We ran CCSD(T)//ωB97X-D3(BJ) on the gas-phase ion-pair dissociation e⁻ + (SiH3)2O → SiH2(OSiH3)⁺ + H⁻ + e⁻ (remark: not checked against measurements) and found that its thermochemical threshold energy at 0 K is 10.28 eV. When the gas-phase dissociative electron attachment e⁻ + Mo(SiMe3)F5 → MoF5 + SiMe3⁻ is calculated with B2GP-PLYP-D3(BJ)//ωB97X-D3(BJ) (remark: not checked against measurements; the neutral has a lower form), the thermochemical threshold energy at 0 K is 0.77 eV. We ran PBE0-D3(BJ)//ωB97X-D3(BJ) on dissociative ionization of gaseous SbH2(SH) into SbH(SH) + H⁺ + 2 e⁻ by electron impact (remark: not checked against measurements) and found that its thermochemical threshold energy at 0 K is 16.20 eV. When dissociative ionization of gaseous CF3Br into CF3 + Br⁺ + 2 e⁻ by electron impact is calculated with ωB97M-V//ωB97X-D3(BJ), the thermochemical threshold energy at 0 K is 14.69 eV. We ran r2SCAN-D4//ωB97X-D3(BJ) on the gas-phase ion-pair formation e⁻ + SnMe3(NHtBu) → SnMe3⁻ + NHtBu⁺ (rearranged) + e⁻ (remark: not checked against measurements) and found that its thermochemical threshold energy at 0 K is 6.31 eV. When the gas-phase dissociative ionization e⁻ + InBr3 → InBr2 + Br⁺ + 2 e⁻ is calculated with ωB97M-V//ωB97X-D3(BJ) (remark: not checked against measurements), the thermochemical threshold energy at 0 K is 14.81 eV. When the gas-phase ion-pair formation e⁻ + Si(nPr)Cl3 → Si(nPr)Cl2⁺ + Cl⁻ + e⁻ is calculated with PBE0-D3(BJ)//ωB97X-D3(BJ) (remark: not checked against measurements), the thermochemical threshold energy at 0 K is 8.21 eV. We ran r2SCAN-D4//ωB97X-D3(BJ) on the gas-phase dissociative ionization e⁻ + ZnMe2(NHMe2) → ZnMe(NHMe2) + CH3⁺ + 2 e⁻ (remark: not checked against measurements) and found that its thermochemical threshold energy at 0 K is 13.09 eV. When the gas-phase ion-pair formation e⁻ + ZnMe(NMe2) → Zn(NMe2)⁺ + CH3⁻ + e⁻ is calculated with CCSD(T)//ωB97X-D3(BJ) (remark: not checked against measurements), the thermochemical threshold energy at 0 K is 10.65 eV. When the gas-phase dissociative electron attachment e⁻ + [CuBr]2 → CuBr⁻ + CuBr is calculated with CCSD(T)//ωB97X-D3(BJ) (remark: not checked against measurements), the thermochemical threshold energy at 0 K is 1.07 eV. When the gas-phase dissociative ionization e⁻ + GeMe(NH2)3 → GeMe(NH2)2 + NH2⁺ + 2 e⁻ is calculated with PBE0-D3(BJ)//ωB97X-D3(BJ) (remark: not checked against measurements), the thermochemical threshold energy at 0 K is 14.70 eV. We ran B2GP-PLYP-D3(BJ)//ωB97X-D3(BJ) on the gas-phase dissociative ionization e⁻ + AsMe2(SMe) → AsMe2⁺ + SMe + 2 e⁻ (remark: not checked against measurements) and found that its thermochemical threshold energy at 0 K is 10.42 eV.